Crystal & Space group & Functional & Result & measured \\
\hline
tetragonal SnPt$_{2}$Th$_{2}$ & #127 & r2SCAN & ρ 13.41 g/cm³; cohesive energy (E$_{coh}$) 6.52 eV atom⁻¹; density of states at the Fermi level 0.48 per eV per atom & - \\
monoclinic Ni$_{2}$Li$_{2}$NaO$_{4}$ & #12 & r2SCAN & ρ 3.90 g/cm³; energy above the lowest-energy combination of other phases 20 meV per atom; cohesive energy (E$_{coh}$) 4.30 eV atom⁻¹; density of states at the Fermi level 0.25 per eV per atom & - \\
Cs16Ag8Bi7IrBr48 & I4/m & HSEsol & ρ 5.12 g/cm³; energy above the lowest-energy combination of other phases 3 meV per atom & - \\
rhombohedral Au$_{2}$Ta$_{2}$TiC$_{2}$ & #166 & r2SCAN & ρ 14.10 g/cm³; cohesive energy (E$_{coh}$) 6.65 eV atom⁻¹; density of states at the Fermi level 0.43 per eV per atom & - \\
orthorhombic FeMnYO$_{4}$ & #62 & r2SCAN & ρ 4.83 g/cm³; energy above the lowest-energy combination of other phases 44 meV per atom; cohesive energy (E$_{coh}$) 5.87 eV atom⁻¹ & - \\
tetragonal PbLi$_{2}$GeS$_{4}$ & #121 & r2SCAN & ρ 4.18 g/cm³; energy above the lowest-energy combination of other phases -14 meV per atom; cohesive energy (E$_{coh}$) 3.66 eV atom⁻¹ & density 4.244 g/cm³ (tetragonal, 173 K, calculated from X-ray cell) \\
tetragonal Y$_{2}$Ba$_{3}$O$_{5}$Cl$_{2}$ & #139 & r2SCAN & ρ 5.05 g/cm³; energy above the lowest-energy combination of other phases -1 meV per atom; cohesive energy (E$_{coh}$) 5.92 eV atom⁻¹ & - \\
tetragonal ordered CrSe$_{0.25}$S$_{0.75}$ & #139 & r2SCAN+rVV10 & ρ 4.79 g/cm³; energy above the lowest-energy combination of other phases 26 meV per atom; cohesive energy (E$_{coh}$) 4.20 eV atom⁻¹; density of states at the Fermi level 0.38 per eV per atom & - \\
rhombohedral CdTa$_{3}$P$_{2}$S$_{2}$ & #166 & r2SCAN & ρ 8.89 g/cm³; cohesive energy (E$_{coh}$) 5.65 eV atom⁻¹; density of states at the Fermi level 0.356 per eV per atom & - \\
trigonal NbMgO$_{3}$ & #165 & r2SCAN & ρ 5.08 g/cm³; energy above the lowest-energy combination of other phases 44 meV per atom; cohesive energy (E$_{coh}$) 6.20 eV atom⁻¹ & - \\
trigonal Ta$_{3}$Ge$_{2}$C$_{2}$ & #164 & r2SCAN & ρ 11.94 g/cm³; energy above the lowest-energy combination of other phases 111 meV per atom; cohesive energy (E$_{coh}$) 7.06 eV atom⁻¹; density of states at the Fermi level 0.36 per eV per atom & - \\
Cs11Sb3O13 & P-1 & r2SCAN & ρ 4.69 g/cm³; energy above the lowest-energy combination of other phases 8 meV per atom; cohesive energy (E$_{coh}$) 3.57 eV atom⁻¹ & - \\